Computed values

EV93 gives a 2D form of monoclinic RhTeBr (space group P2_1/m) (layer count 2) an electron affinity of 4.88 eV.
BLYP predicts that the (100) surface plane of orthorhombic MgCaSrAsSb (space group Cmc2_1) (t_film = 9.0 Å) has an electron affinity of 2.25 eV.
r2SCAN gives the (100) surface plane of monoclinic SnCdK2S4 (space group C2) (t_film = 17.7 Å) an electron affinity of 3.74 eV.
rVV10 gives a sheet of CuRuBr6 (space group C2/m) (1 layer) an electron affinity of 6.18 eV.